crystal	symmetry	system	method	remark	result
intermediate in the aqueous cleavage of the Ti-O bond of Ti(OSiH3)2(OH)-OSiH3 (a cluster model of a silicate of Ti) by HCl	-	3 further explicit waters, etchant at 1 mol/L, its parts already together, a path on which the metal first binds the new group; at this point: with the bond whole and a new group other than water on the metal	ωB97M-V/SMD//B3LYP-D4	-	Ti(central)–O(leaving) Wiberg index 0.29; intrinsic atomic orbital partial charge on the central titanium atom 1.39 e; q_IAO(leaving O) -0.86 e; Wiberg index of the Ti–Cl bond just formed 0.51
V_O + H near the interface of o-Hf0.5Zr0.5O2(100) on amorphous Al2O3	-	0.0 angstroms inside the Al2O3 (amorphous) from interface 1	r2SCAN	one site in one model; not checked against measurements	binding energy (positive if bound) relative to interstitial H 6.5 Å into the orthorhombic Hf0.5Zr0.5O2 (Fermi level at the CBM of orthorhombic Hf0.5Zr0.5O2) 0.84 eV
Ti2N	P42/mnm	dissolved Fe, rich limits set by the pure elements or spontaneous vacancies, ignoring other compounds	r2SCAN	this method missed its lab check	Q (V_Ti mechanism, equilibrium, Ti-rich, from the most stable site) 5.87 eV; equilibrium activation energy Q for diffusion via Ti vacancies in the N-rich limit, measured from its lowest-energy site 3.66 eV
gas-phase dissociative ionization e⁻ + SeMe(NEt2) → SeMe⁺ + NEt2 + 2 e⁻	-	-	PBE0-D3(BJ)//ωB97X-D3(BJ)	not checked against measurements	thermochemical threshold at 0 K 10.72 eV
amorphous oxide of In and Ga in the atomic ratio 2:1	-	Ga atom (with a share of the trapped electrons; neighbours O at 1.91, 2.01, 2.09 and 2.29 Å; nearest metal Ga at 2.92 Å; 1.55 Å from the defect) at an O vacancy (charge 0; the missing O was bonded to 2 In and 2 Ga; nearest metals Ga at 1.6 Å, In at 2.1 Å, Ga at 2.2 Å, In at 2.4 Å and Ga at 3.4 Å)	HSE06 ΔSCF on r2SCAN geometries	not checked against measurements; a learned potential made the glass; the structure isn't a minimum in HSE06	ΔBE(Ga 2p) relative to the Ga mean in the defect-free film -0.57 eV
amorphous oxide of In and Zn in the atomic ratio 1:3	-	15 O atoms (those within 4 Å of the defect) at an O vacancy holding one H (charge +1; as H on metal; the missing O was bonded to 3 In and 1 Zn; nearest metals In at 2.0 Å, In at 2.3 Å, Zn at 2.6 Å, In at 2.7 Å and In at 3.6 Å)	r2SCAN	not checked against measurements; a learned potential made the glass; without the cell's charged background, about 0.2 eV higher per unit of positive charge	average initial-state O 1s BE shift vs. the same atoms in the defect-free cell 0.11 eV
reactant complex of the gas-phase oxidative addition Ru(PhEt) + SiHCl3 → RuH(SiCl3)(PhEt)	-	triplet; PhEt: ethylbenzene	ωB97X-D3(BJ) (ωB97X-V for some structures)	-	entropy difference ΔS vs. free reactants (298 K, 1 bar) -152.1 J/(mol K)
InP (F-43m) with Sb on 1.56% of the P sites (3.1×10²⁰ cm⁻³)	-	periodic array of neutral dopants, at the undoped r2SCAN+rVV10 lattice, no spin-orbit coupling	r2SCAN	not checked against measurements	impurity scattering potential for electrons (rms matrix element times cell volume) at q = 0.93 Å⁻¹ and 0.88 eV from the conduction band edge 48 eV Å³
MgZnO2 (Pmc21) with F on 1.56% of the O sites (6.6×10²⁰ cm⁻³)	-	ordered alloy, periodic array of neutral dopants, site beside 2 Mg and 2 Zn, at the undoped r2SCAN lattice, site symmetry m, no spin-orbit coupling	TASK on r2SCAN geometries	not checked against measurements; another form is close in energy, and other methods may prefer it	EF relative to the CB edge 0.674 eV
α-quartz SiO2	P3221	F_O-C_O associate, N↑ − N↓ equivalent to 1 μB at q = +2 and 0 μB at q = +1, higher-lying local minimum at q = +1	DD-r2SCAN	one charge is never the lowest (negative U); a lower electronic state was found; the pair isn't bound at some charges; one vibration describes it poorly; other motions may carry the capture; such barriers missed their lab check, and real ones can be far lower	Marcus hole-capture barrier, q = +1 0.37 eV
one Ne atom on free-standing monolayer 1H-MoS2 with a vacancy of one Mo and three of its S neighbours (cut from the upper face)	-	in its physisorption well on the upper side	HSE06-D3(BJ) on r2SCAN+rVV10 geometries	the defect has reconstructed, with an atom moved to another site	calculated E_LUMO − E_HOMO at Γ (77 sheet atoms per periodic cell) 1.43 eV
zircon-type HfSiO4	-	Fe_Hf, N↑ − N↓ equivalent to 7 μB at q = +1 and 6 μB at q = 0, higher-lying local minimum at q = 0	r2SCAN	one charge would lose its carrier to a band; depends on the cell's size; such energies were too low in their lab check	classical (Franck-Condon) emission energy for radiative electron capture at charge +1 5.78 eV; E_opt (vertical), hole photoionization to the valence band from charge +1 0.21 eV
beta-Ga2O3	-	Zn_Ga-Li_Ga associate, minimum-energy configuration at every charge state	r2SCAN	not checked against measurements	relaxation volume in charge state 0 7.7 Å^3
metal-insulator-metal stack of monoclinic (010) ZrO2 with (001) TiN electrodes and an additional oxygen dose of 5.5 × 10¹⁴ atoms/cm²	-	O atom (bonded to 2 Zr at 1.91 to 2.05 Å with an angle of 139°; 1.6 Å from the defect's centre; 2.6 Å into the monoclinic ZrO2(010) from the electrode's outer plane) at an O vacancy (4.2 Å into the monoclinic ZrO2(010) from the electrode's outer plane) in a stack	PBEsol ΔSCF on r2SCAN geometries	atoms' shifts narrowly missed their lab check; one small model of the interface; the oxide's binding energies are probably too high	O 1s BE (vs. EF, calibrated to one measured line) 530.62 eV
amorphous oxide of In and Zn in the atomic ratio 5:1	-	O atom (bonded to 2 In and 2 Zn; 3.99 Å from the defect) at an O vacancy (charge +2; the missing O was bonded to 3 In and 1 Zn; nearest metals Zn at 2.1 Å, In at 2.4 Å, In at 2.5 Å, In at 2.6 Å and In at 3.1 Å)	r2SCAN	not checked against measurements; a learned potential made the glass; without the cell's charged background, about 0.2 eV higher per unit of positive charge; with the core hole its sign may differ	initial-state ΔBE(O 1s) vs. the O mean in the defect-free film -0.33 eV; initial-state O 1s core-level binding energy shift relative to the same atom in the defect-free structure -0.03 eV
diamond-cubic Ge	-	Sb_Ge-As_Ge associate, at the measured lattice, charge 0, atom: Sb with 3 Ge at 2.62 to 2.63 Å, part of the defect	PBEsol ΔSCF on r2SCAN geometries	such values missed their lab check, which had only other elements; one k-point can split like atoms by about 0.3 eV	Sb 3d core-level binding energy shift relative to substitutional Sb on the Ge site in charge state +1 -0.83 eV